Relaxed structures from a DFT study of a Ge vacancy near the interface of SiO2 on Ge(001)

They can include metastable forms and reference structures, such as a clean host or a free molecule. Learned potentials proposed many of the starting structures, and made any amorphous part.

A periodic cell (Ge95H4O71Si30), relaxed in r2SCAN:
200
Lattice="11.3532 0 0 0 11.3532 0 -0.0758 -0.4005 28.642" pbc="T T T"
O 11.337 5.691 0.363
O 5.642 11.216 0.361
Ge 9.824 10.116 0.627
Ge 6.927 6.859 0.793
Ge 10.267 4.375 0.88
Ge 4.504 10.044 1.034
Ge 6.687 1.116 1.054
Ge 2.001 1.842 1.1
Ge 3.646 3.686 1.051
Ge 1.135 6.788 1.143
Ge 11.165 8.574 2.149
Ge 8.418 5.452 2.153
Ge 0.049 2.732 2.289
Ge 5.645 8.331 2.304
Ge 8.436 11.269 2.269
Ge 5.451 2.717 2.378
Ge 2.704 5.46 2.431
Ge 2.851 11.285 2.366
Ge 9.808 7.013 3.572
Ge 1.327 9.83 3.643
Ge 9.898 1.32 3.655
Ge 7.021 4.102 3.663
Ge 4.187 6.937 3.707
Ge 7.087 9.768 3.709
Ge 4.212 1.256 3.886
Ge 1.316 4.103 3.878
Ge 8.456 2.707 5.093
Ge 5.634 5.536 5.114
Ge 11.213 5.607 5.105
Ge 2.741 8.384 5.081
Ge 8.471 8.353 5.127
Ge 11.294 11.239 5.102
Ge 2.766 2.684 5.248
Ge 5.666 11.168 5.182
Ge 9.832 4.16 6.53
Ge 1.329 6.971 6.532
Ge 7.035 6.953 6.542
Ge 4.17 9.773 6.541
Ge 9.887 9.792 6.525
Ge 1.329 1.262 6.595
Ge 7.075 1.279 6.552
Ge 4.224 4.133 6.569
Ge 5.645 2.704 7.97
Ge 11.259 2.726 7.952
Ge 2.765 5.543 7.957
Ge 8.434 5.546 7.99
Ge 5.596 8.352 7.951
Ge 11.29 8.387 7.972
Ge 2.769 11.199 7.986
Ge 8.47 11.199 7.966
Ge 4.215 1.284 9.371
Ge 9.869 1.292 9.365
Ge 1.353 4.103 9.382
Ge 7.045 4.123 9.415
Ge 4.196 6.946 9.38
Ge 9.863 6.965 9.403
Ge 1.344 9.784 9.402
Ge 7.005 9.784 9.362
Ge -0.024 -0.073 10.803
Ge 2.764 2.643 10.823
Ge 8.459 2.668 10.815
Ge 5.588 5.525 10.826
Ge 11.311 5.535 10.811
Ge 2.836 8.425 10.8
Ge 8.415 8.399 10.816
Ge 5.574 11.18 10.816
Ge 7.003 1.263 12.213
Ge 4.215 4.05 12.232
Ge 9.942 4.037 12.201
Ge 1.439 6.966 12.166
Ge 6.949 7.014 12.234
Ge 9.832 9.895 12.169
Ge 1.564 1.06 12.307
Ge 3.985 10.009 12.302
Ge 11.259 8.398 13.428
Ge 2.812 5.513 13.606
Ge 8.394 5.452 13.554
Ge 8.393 -0.131 13.689
Ge 5.527 2.53 13.689
Ge 0.086 2.604 13.693
Ge 5.496 8.523 13.725
Ge 9.922 6.874 14.772
Ge 3.888 1.061 14.915
Ge 6.976 4.038 14.965
Ge 9.778 1.39 15.083
Ge 1.44 4.115 15.099
Ge 4.11 7.006 15.104
Ge 6.983 9.854 15.204
Ge 0.873 9.448 15.441
Ge 0.352 6.022 16.2
Ge 8.792 8.465 16.198
Ge 3.255 2.982 16.343
Ge 8.718 3.147 16.414
Ge 5.519 5.391 16.351
Ge 5.464 0 16.543
H 9.799 4.215 16.543
Ge 2.175 7.692 16.488
O 10.331 9.468 16.462
Ge 10.986 -0.146 16.565
O 4.255 4.329 17.007
O 6.651 0.986 17.436
O 6.659 5.821 17.676
O 10.816 5.971 17.756
O 8.437 7.839 17.807
O 2.531 2.36 17.864
O 4.597 10.456 17.852
H 2.485 7.972 17.954
O 8.39 2.747 18.12
O 5.846 8.193 18.137
O 11.162 0.072 18.296
Si 7.091 7.193 18.435
Si 7.067 1.97 18.643
O 1.334 4.555 18.719
O 5.896 3.011 19.006
Si 5.191 9.427 18.95
Si 2.251 3.298 19.137
Si 0.152 5.558 19.159
O 8.901 10.548 19.376
Si 10.493 10.737 19.61
O 3.579 3.916 19.796
O 0.782 6.872 19.866
O 4.072 8.822 19.937
O 11.067 9.255 19.869
O 6.333 10.094 19.861
O 7.341 1.163 20.012
O 7.394 7.059 20.042
O 10.437 4.832 20.108
Si 5.125 3.801 20.162
O 1.533 2.45 20.317
Si 7.614 10.951 20.273
O 5.655 5.299 20.354
Si 0.496 8.185 20.761
O 10.804 0.323 20.879
Si 6.935 5.91 21.104
O 8.091 4.794 21.244
O 9.559 2.608 21.27
Si 9.59 4.223 21.33
Si 3.408 8.384 21.335
O 1.868 8.876 21.276
O 3.364 6.761 21.482
O 5.266 3.112 21.625
O 7.908 10.692 21.833
Si 1.626 2.913 21.87
O 1.658 4.559 21.864
Si 10.451 1.45 21.979
O 11.059 7.692 22.094
Si 2.657 5.699 22.491
O 0.408 2.159 22.602
O 2.957 2.432 22.63
O 6.5 6.389 22.603
O 4.19 9.087 22.569
O 10.32 4.619 22.725
Si 4.289 3.307 22.904
Si 8.188 0.1 23.232
O 9.676 0.721 23.199
O 3.853 4.849 23.189
O 7.162 1.33 23.435
O 1.759 6.602 23.492
O 4.863 0.138 23.568
Si 0.352 7.42 23.564
Si 4.346 9.998 23.901
O 8.323 5.352 24.119
Si 7.058 6.328 24.137
O 5.056 2.719 24.177
Si 9.909 5.16 24.184
O 0.6 8.861 24.239
Si 5.774 1.28 24.256
O 10.669 6.56 24.448
O 7.952 10.39 24.423
O 7.536 7.817 24.511
O 2.899 10.17 24.583
O 5.475 9.368 24.89
Si 7.075 9.231 25.129
O 6.123 5.739 25.349
Si 1.621 9.505 25.298
O 10.215 4.141 25.405
O 6.066 1.015 25.833
O 8.28 2.452 26.065
O 2.189 8.319 26.244
O 0.804 10.59 26.19
Si 9.19 3.696 26.581
H 9.633 7.907 26.627
O 7.465 9.229 26.711
Si 6.86 2.075 26.771
O 6 3.467 26.841
Si 6.527 5.004 26.762
O 8.159 4.933 26.913
Si 8.643 8.488 27.56
Si 2.434 8.356 27.836
Si 0.806 10.863 27.792
O 9.931 3.243 27.935
O 1.677 0.843 28.069
O 5.932 5.8 28.05
O 7.198 1.499 28.227
O 3.938 8.82 28.181
H 3.934 3.636 28.26
O 2.077 6.913 28.433
O 10.736 -0.315 28.536
O 1.447 9.507 28.468
O 8.087 7.404 28.604

A periodic cell (Ge95H4O71Si30, charge +1, net moment 1 μB), relaxed in r2SCAN:
200
Lattice="11.3532 0 0 0 11.3532 0 -0.0758 -0.4005 28.642" pbc="T T T"
O 0.032 5.703 0.383
O 5.682 11.217 0.402
Ge 9.843 10.128 0.632
Ge 6.959 6.884 0.803
Ge 10.308 4.391 0.887
Ge 6.733 1.129 1.054
Ge 2.048 1.861 1.12
Ge 3.689 3.711 1.066
Ge 4.541 10.052 1.069
Ge 1.177 6.806 1.163
Ge 8.479 5.5 2.171
Ge 11.206 8.599 2.163
Ge 0.095 2.756 2.312
Ge 5.692 8.345 2.342
Ge 8.48 11.291 2.289
Ge 5.508 2.749 2.382
Ge 2.903 11.313 2.406
Ge 2.753 5.484 2.452
Ge 9.868 7.045 3.607
Ge 9.945 1.342 3.674
Ge 7.076 4.134 3.672
Ge 4.232 6.956 3.738
Ge 7.14 9.795 3.735
Ge 1.371 9.854 3.665
Ge 4.284 1.296 3.913
Ge 1.365 4.134 3.9
Ge 8.512 2.739 5.114
Ge 5.687 5.56 5.14
Ge 11.276 5.646 5.145
Ge 2.796 8.417 5.109
Ge -0.007 11.271 5.13
Ge 8.53 8.392 5.165
Ge 5.735 11.2 5.218
Ge 2.824 2.725 5.274
Ge 1.392 1.295 6.613
Ge 7.156 1.306 6.599
Ge 4.282 4.169 6.611
Ge 9.891 4.186 6.551
Ge 1.394 7.016 6.575
Ge 7.091 6.98 6.561
Ge 4.231 9.807 6.564
Ge 9.957 9.825 6.568
Ge 8.573 -0.112 8.036
Ge 5.7 2.721 8.005
Ge -0.021 2.765 7.977
Ge 2.84 5.607 8.011
Ge 8.496 5.581 8.007
Ge 0.01 8.438 8.034
Ge 5.663 8.391 7.978
Ge 2.83 11.234 8.008
Ge 4.272 1.287 9.415
Ge 10 1.334 9.447
Ge 1.409 4.16 9.401
Ge 7.102 4.151 9.418
Ge 4.273 7.02 9.445
Ge 9.928 6.993 9.422
Ge 7.099 9.791 9.387
Ge 1.437 9.849 9.471
Ge 2.855 2.728 10.826
Ge 8.525 2.719 10.822
Ge 0.019 5.585 10.844
Ge 5.681 5.569 10.843
Ge 5.664 11.183 10.844
Ge 0.115 -0.033 10.946
Ge 8.507 8.419 10.861
Ge 2.89 8.494 10.903
Ge 7.077 1.29 12.188
Ge 4.275 4.123 12.228
Ge 9.957 4.115 12.21
Ge 1.444 7.042 12.224
Ge 9.926 9.905 12.225
Ge 7.069 6.992 12.267
Ge 4.241 9.929 12.434
Ge 1.602 1.37 12.461
Ge 5.532 2.512 13.626
Ge 8.479 5.479 13.622
Ge 2.844 5.555 13.61
Ge 0.062 8.56 13.59
Ge 8.456 -0.093 13.686
Ge -0.017 2.727 13.752
Ge 5.611 8.365 13.787
Ge 3.675 0.896 14.561
Ge 9.959 7.016 14.806
Ge 7.06 3.948 14.943
Ge 9.9 1.27 15.142
Ge 1.341 4.273 15.063
Ge 7.016 9.843 15.131
Ge 4.145 6.923 15.19
Ge 1.564 9.865 15.152
Ge 3.002 2.866 16.208
Ge 5.513 5.192 16.314
Ge 0.379 6.212 16.267
Ge 8.711 8.485 16.297
Ge 5.283 -0.174 16.385
Ge 8.752 2.983 16.424
Ge 2.24 7.88 16.443
Ge 11.076 10.914 16.529
O 4.307 3.95 16.727
H 9.759 4.078 16.768
O 10.011 9.536 16.838
O 6.013 1.233 17.173
O 6.541 5.57 17.734
O 2.388 2.31 17.786
O 10.791 6.04 17.768
O 8.218 7.67 17.765
O 4.565 10.284 17.755
H 2.562 8.099 17.918
O 8.21 2.383 17.996
O 5.596 7.89 18.105
O -0.03 -0.006 18.227
Si 6.918 6.991 18.438
Si 6.747 1.894 18.475
O 1.123 4.429 18.747
Si 5.15 9.247 18.866
O 5.892 3.127 19.015
Si 2.179 3.26 19.086
Si 0.05 5.55 19.189
O 8.927 10.716 19.275
O 3.519 4.03 19.517
Si 10.53 10.749 19.518
O 6.493 9.752 19.587
O 6.887 0.921 19.743
O 0.73 6.836 19.904
O 10.969 9.232 19.869
O 7.283 6.931 20.032
O 4.048 8.875 19.966
Si 4.982 3.818 20.123
O 10.254 4.892 20.097
Si 7.543 10.851 20.09
O 1.69 2.38 20.352
O 5.492 5.282 20.509
O 10.867 0.364 20.761
Si 0.437 8.185 20.758
O 9.47 2.582 21.18
Si 6.827 5.862 21.175
O 1.813 8.896 21.239
Si 9.472 4.197 21.324
O 7.951 4.715 21.315
Si 3.352 8.41 21.34
O 4.95 2.997 21.517
O 3.309 6.789 21.479
O 7.776 10.693 21.673
O 1.651 4.548 21.806
Si 10.402 1.434 21.866
Si 1.595 2.9 21.891
O 11.019 7.722 22.111
O 0.305 2.194 22.528
Si 2.618 5.702 22.47
O 4.125 9.105 22.582
O 10.232 4.581 22.708
O 6.457 6.407 22.667
O 2.809 2.449 22.845
Si 4.187 3.291 22.919
O 9.625 0.635 23.037
Si 8.121 0.061 23.081
O 3.82 4.857 23.168
O 7.143 1.32 23.34
O 1.705 6.574 23.481
O 4.833 0.156 23.56
Si 0.314 7.417 23.571
Si 4.312 10.02 23.907
O 5.095 2.749 24.117
Si 5.782 1.293 24.204
Si 9.865 5.142 24.176
O 8.275 5.325 24.159
Si 7.021 6.315 24.197
O 0.591 8.834 24.285
O 7.898 10.346 24.267
O 10.616 6.549 24.426
O 7.51 7.793 24.594
O 2.872 10.197 24.603
O 5.45 9.38 24.884
Si 7.054 9.251 25.098
Si 1.616 9.504 25.325
O 10.212 4.148 25.409
O 6.095 5.727 25.415
O 6.1 1.023 25.777
O 8.305 2.452 26.069
O 0.799 10.581 26.231
O 2.222 8.337 26.274
Si 9.202 3.7 26.594
H 9.636 7.962 26.614
O 7.504 9.356 26.666
Si 6.881 2.056 26.75
Si 6.526 4.979 26.809
O 6.009 3.437 26.863
O 8.159 4.921 26.953
Si 8.633 8.554 27.524
Si 0.838 10.871 27.826
O 9.957 3.257 27.949
Si 2.473 8.372 27.861
O 1.713 0.851 28.099
O 5.939 5.741 28.127
O 7.224 1.454 28.198
O 3.979 8.827 28.219
H 3.966 3.661 28.273
O 2.12 6.928 28.459
O 8.022 7.469 28.535
O 1.492 9.523 28.507
O 10.778 -0.299 28.591

A periodic cell (Ge95H4O71Si30, charge +2), relaxed in r2SCAN:
200
Lattice="11.3532 0 0 0 11.3532 0 -0.0758 -0.4005 28.642" pbc="T T T"
O 0.039 5.682 0.375
O 5.684 11.209 0.393
Ge 9.845 10.127 0.601
Ge 6.955 6.871 0.794
Ge 10.306 4.377 0.873
Ge 4.542 10.04 1.049
Ge 6.728 1.121 1.053
Ge 2.054 1.853 1.109
Ge 3.697 3.704 1.058
Ge 1.177 6.795 1.148
Ge 11.198 8.591 2.145
Ge 8.473 5.483 2.166
Ge 0.095 2.741 2.304
Ge 5.69 8.334 2.333
Ge 8.484 11.276 2.276
Ge 5.503 2.737 2.387
Ge 2.755 5.475 2.445
Ge 2.902 11.298 2.396
Ge 9.867 7.031 3.588
Ge 1.368 9.837 3.647
Ge 9.944 1.328 3.661
Ge 7.08 4.116 3.667
Ge 4.232 6.947 3.728
Ge 7.14 9.785 3.719
Ge 4.279 1.279 3.904
Ge 1.364 4.122 3.886
Ge 8.515 2.724 5.112
Ge 5.685 5.547 5.134
Ge 11.272 5.634 5.137
Ge 2.792 8.406 5.103
Ge -0.004 11.257 5.119
Ge 8.531 8.38 5.154
Ge 5.738 11.188 5.212
Ge 2.82 2.711 5.268
Ge 9.897 4.169 6.547
Ge 7.098 6.965 6.546
Ge 1.393 1.278 6.605
Ge 7.162 1.292 6.593
Ge 4.285 4.148 6.597
Ge 1.395 6.996 6.566
Ge 4.23 9.796 6.551
Ge 9.964 9.808 6.552
Ge -0.019 2.742 7.975
Ge 5.705 2.711 7.999
Ge 2.839 5.58 7.999
Ge 8.499 5.569 8.002
Ge 0.013 8.425 8.028
Ge 5.66 8.378 7.962
Ge 2.836 11.223 8.007
Ge 8.579 11.221 8.027
Ge 4.285 1.275 9.408
Ge 10.014 1.305 9.448
Ge 1.412 4.129 9.399
Ge 7.11 4.14 9.413
Ge 4.275 6.994 9.413
Ge 9.93 6.984 9.415
Ge 7.096 9.781 9.363
Ge 1.454 9.819 9.464
Ge 2.869 2.709 10.831
Ge 8.534 2.699 10.809
Ge 0.02 5.567 10.829
Ge 5.683 5.57 10.826
Ge 8.491 8.412 10.842
Ge 5.657 11.155 10.837
Ge 2.926 8.471 10.884
Ge 0.145 -0.06 10.951
Ge 7.085 1.272 12.171
Ge 4.279 4.138 12.216
Ge 9.966 4.092 12.196
Ge 1.482 7.002 12.193
Ge 9.905 9.902 12.206
Ge 7.053 7 12.264
Ge 4.21 9.942 12.414
Ge 1.647 1.33 12.484
Ge 11.284 8.387 13.483
Ge 5.564 2.548 13.582
Ge 8.425 5.428 13.58
Ge 2.855 5.555 13.626
Ge 8.454 -0.095 13.682
Ge 0.033 2.733 13.727
Ge 5.621 8.425 13.784
Ge 3.819 1.086 14.643
Ge 9.912 6.882 14.809
Ge 6.992 3.987 14.96
Ge 9.828 1.395 15.089
Ge 1.391 4.222 15.081
Ge 4.137 6.985 15.18
Ge 7.052 9.87 15.179
Ge 0.895 9.433 15.499
Ge 3.101 2.944 16.264
Ge 5.525 5.301 16.347
Ge 0.336 6.073 16.27
Ge 8.798 8.479 16.256
Ge 5.299 -0.147 16.418
Ge 8.69 3.061 16.425
O 10.348 9.468 16.499
Ge 11.017 -0.142 16.592
Ge 2.197 7.694 16.57
H 9.697 4.152 16.771
O 4.289 4.129 16.868
O 5.995 1.269 17.22
O 6.693 5.701 17.656
O 2.433 2.331 17.799
O 10.745 5.958 17.774
O 8.354 7.835 17.822
O 4.555 10.306 17.771
O 8.239 2.359 17.983
H 2.5 7.98 18.033
O 5.713 7.986 18.083
O 11.196 0.069 18.311
Si 7.038 7.098 18.431
Si 6.77 1.923 18.501
O 1.228 4.506 18.714
Si 5.14 9.271 18.888
O 5.953 3.191 19.019
Si 2.192 3.27 19.102
Si 0.064 5.522 19.19
O 8.864 10.66 19.3
Si 10.456 10.745 19.601
O 3.539 3.935 19.656
O 6.391 9.821 19.727
O 6.91 0.969 19.78
O 0.684 6.843 19.887
O 4.002 8.788 19.906
O 10.957 9.233 19.856
O 7.36 6.995 20.029
O 10.32 4.788 20.095
Si 5.051 3.855 20.158
Si 7.507 10.882 20.16
O 1.547 2.407 20.305
O 5.527 5.361 20.42
Si 0.413 8.183 20.76
O 10.787 0.314 20.868
Si 6.86 5.902 21.137
O 9.446 2.56 21.245
O 1.797 8.883 21.227
Si 9.48 4.179 21.331
O 7.978 4.744 21.261
Si 3.333 8.381 21.318
O 3.278 6.764 21.48
O 5.134 3.105 21.588
O 7.806 10.75 21.728
O 1.613 4.545 21.816
Si 1.573 2.898 21.858
Si 10.383 1.432 21.957
O 10.994 7.723 22.11
Si 2.584 5.69 22.484
O 4.131 9.102 22.529
O 0.323 2.177 22.563
O 6.462 6.407 22.634
O 2.872 2.423 22.673
O 10.235 4.586 22.708
Si 4.21 3.301 22.909
Si 8.108 0.097 23.159
O 9.612 0.675 23.158
O 3.782 4.846 23.186
O 7.113 1.343 23.4
O 1.674 6.575 23.486
O 4.83 0.13 23.566
Si 0.283 7.416 23.575
Si 4.303 9.99 23.878
O 8.258 5.304 24.137
Si 5.737 1.283 24.241
O 5.014 2.72 24.161
Si 9.849 5.136 24.174
Si 7.017 6.311 24.169
O 0.554 8.833 24.288
O 7.867 10.359 24.319
O 10.584 6.549 24.429
O 7.516 7.788 24.558
O 2.855 10.161 24.557
O 5.426 9.333 24.861
Si 7.029 9.224 25.099
Si 1.603 9.494 25.308
O 10.196 4.136 25.401
O 6.086 5.733 25.39
O 6.055 1.018 25.816
O 8.276 2.448 26.069
O 0.81 10.586 26.217
O 2.211 8.33 26.261
Si 9.182 3.694 26.585
H 9.608 7.925 26.599
O 7.456 9.291 26.677
Si 6.854 2.064 26.76
Si 6.516 4.989 26.787
O 5.99 3.452 26.861
O 8.149 4.925 26.938
Si 8.62 8.525 27.518
Si 2.47 8.366 27.845
Si 0.844 10.869 27.812
O 9.938 3.249 27.94
O 1.722 0.848 28.09
O 5.937 5.772 28.099
O 7.208 1.482 28.215
O 3.979 8.819 28.201
H 3.98 3.656 28.268
O 2.119 6.923 28.45
O 1.493 9.519 28.496
O 10.784 -0.297 28.579
O 8.056 7.469 28.59

A periodic cell (Ge95H4O71Si30, charge +1, net moment 1 μB), relaxed in r2SCAN:
200
Lattice="11.3532 0 0 0 11.3532 0 -0.0758 -0.4005 28.642" pbc="T T T"
O -0.001 5.69 0.369
O 5.655 11.213 0.376
Ge 9.828 10.121 0.616
Ge 6.933 6.862 0.796
Ge 10.277 4.377 0.878
Ge 4.514 10.043 1.041
Ge 6.699 1.118 1.054
Ge 2.017 1.848 1.102
Ge 3.66 3.695 1.054
Ge 1.146 6.792 1.146
Ge 11.174 8.582 2.146
Ge 8.436 5.464 2.159
Ge 0.063 2.738 2.294
Ge 5.658 8.332 2.315
Ge 8.451 11.273 2.271
Ge 5.467 2.726 2.38
Ge 2.718 5.467 2.437
Ge 2.867 11.292 2.376
Ge 9.826 7.023 3.578
Ge 1.339 9.835 3.644
Ge 9.912 1.325 3.657
Ge 7.038 4.11 3.664
Ge 4.2 6.942 3.715
Ge 7.104 9.776 3.713
Ge 4.233 1.268 3.893
Ge 1.33 4.112 3.882
Ge 8.473 2.715 5.099
Ge 5.65 5.542 5.122
Ge 11.232 5.621 5.117
Ge 2.757 8.396 5.087
Ge 8.491 8.366 5.137
Ge 11.311 11.249 5.107
Ge 5.689 11.177 5.19
Ge 2.783 2.698 5.255
Ge 9.851 4.168 6.534
Ge 1.349 6.987 6.543
Ge 7.054 6.961 6.544
Ge 4.188 9.784 6.543
Ge 9.914 9.802 6.535
Ge 1.35 1.271 6.598
Ge 7.1 1.288 6.565
Ge 4.243 4.143 6.582
Ge 5.661 2.707 7.983
Ge 11.284 2.737 7.957
Ge 2.789 5.567 7.971
Ge 8.454 5.558 7.995
Ge 5.616 8.366 7.955
Ge 11.317 8.406 7.995
Ge 2.791 11.211 7.993
Ge 8.506 11.212 7.983
Ge 4.231 1.283 9.39
Ge 9.914 1.304 9.386
Ge 1.371 4.123 9.382
Ge 7.062 4.132 9.412
Ge 4.223 6.971 9.397
Ge 9.884 6.977 9.405
Ge 1.383 9.808 9.429
Ge 7.04 9.784 9.359
Ge 2.792 2.679 10.825
Ge 8.485 2.686 10.809
Ge 5.619 5.542 10.827
Ge -0.022 5.554 10.814
Ge 2.861 8.45 10.843
Ge 8.44 8.405 10.826
Ge 5.615 11.182 10.823
Ge 0.02 -0.064 10.852
Ge 7.043 1.271 12.199
Ge 4.234 4.083 12.227
Ge 9.939 4.072 12.194
Ge 1.451 6.98 12.181
Ge 6.994 7 12.242
Ge 9.854 9.896 12.185
Ge 1.529 1.211 12.357
Ge 4.142 9.938 12.351
Ge 11.266 8.396 13.451
Ge 5.551 2.543 13.645
Ge 8.406 5.446 13.564
Ge 2.826 5.529 13.615
Ge 8.415 -0.121 13.69
Ge 0.028 2.672 13.708
Ge 5.573 8.451 13.765
Ge 3.902 1.063 14.814
Ge 9.923 6.874 14.787
Ge 6.99 4.022 14.967
Ge 9.785 1.385 15.097
Ge 1.403 4.161 15.082
Ge 4.116 6.987 15.142
Ge 7.027 9.84 15.202
Ge 0.881 9.442 15.466
Ge 0.348 6.044 16.234
Ge 8.806 8.457 16.23
Ge 3.157 2.951 16.297
Ge 8.714 3.121 16.425
Ge 5.514 5.341 16.351
Ge 5.416 -0.087 16.491
Ge 2.185 7.696 16.527
O 10.345 9.46 16.485
Ge 11 -0.147 16.58
H 9.78 4.195 16.606
O 4.267 4.211 16.925
O 6.445 1.087 17.335
O 6.654 5.758 17.679
O 2.482 2.335 17.833
O 10.785 5.971 17.765
O 8.404 7.813 17.815
O 4.573 10.39 17.814
H 2.494 7.978 17.99
O 8.348 2.644 18.094
O 5.796 8.111 18.107
O 11.18 0.071 18.304
Si 7.063 7.144 18.436
Si 6.968 1.959 18.595
O 1.273 4.517 18.707
Si 5.168 9.36 18.922
O 5.894 3.074 19.003
Si 2.219 3.277 19.119
Si 0.111 5.537 19.172
O 8.892 10.576 19.34
Si 10.484 10.731 19.607
O 3.55 3.932 19.727
O 6.35 9.998 19.798
O 7.202 1.099 19.933
O 0.748 6.848 19.876
O 4.045 8.797 19.922
O 11.034 9.238 19.856
O 7.369 7.031 20.04
O 10.382 4.811 20.103
Si 5.081 3.819 20.158
Si 7.581 10.919 20.23
O 1.542 2.421 20.313
O 5.596 5.318 20.381
Si 0.467 8.175 20.759
O 10.795 0.311 20.876
Si 6.897 5.9 21.12
O 8.038 4.767 21.248
O 9.509 2.581 21.257
Si 9.539 4.198 21.33
Si 3.38 8.374 21.329
O 1.843 8.871 21.256
O 3.331 6.754 21.483
O 5.196 3.1 21.604
O 1.638 4.547 21.842
O 7.875 10.698 21.792
Si 1.602 2.9 21.866
Si 10.419 1.437 21.97
O 11.032 7.701 22.097
Si 2.624 5.689 22.488
O 4.17 9.088 22.55
O 0.369 2.162 22.585
O 6.478 6.389 22.618
O 2.916 2.421 22.656
O 10.279 4.598 22.717
Si 4.251 3.297 22.908
Si 8.156 0.088 23.204
O 9.649 0.696 23.183
O 3.82 4.841 23.19
O 7.141 1.324 23.415
O 1.72 6.586 23.487
O 4.847 0.129 23.567
Si 0.32 7.414 23.567
Si 4.327 9.989 23.891
O 8.291 5.325 24.125
Si 5.759 1.274 24.248
O 5.042 2.714 24.168
Si 9.88 5.144 24.18
Si 7.037 6.314 24.152
O 0.577 8.844 24.259
O 10.629 6.551 24.436
O 7.917 10.371 24.384
O 7.526 7.798 24.531
O 2.878 10.158 24.568
O 5.453 9.348 24.878
Si 7.053 9.221 25.119
Si 1.611 9.496 25.301
O 10.204 4.136 25.404
O 6.103 5.731 25.367
O 6.062 1.011 25.824
O 8.276 2.447 26.067
O 0.805 10.587 26.199
O 2.193 8.32 26.252
Si 9.184 3.692 26.584
H 9.62 7.911 26.62
O 7.456 9.247 26.7
Si 6.856 2.066 26.766
Si 6.518 4.993 26.774
O 5.993 3.456 26.85
O 8.151 4.926 26.924
Si 8.63 8.499 27.546
Si 2.444 8.359 27.841
Si 0.818 10.865 27.798
O 9.93 3.244 27.939
O 1.69 0.845 28.077
O 5.93 5.785 28.072
O 7.2 1.488 28.222
O 3.95 8.82 28.191
H 3.95 3.646 28.264
O 2.091 6.917 28.442
O 1.461 9.512 28.479
O 10.751 -0.308 28.551
O 8.072 7.427 28.604
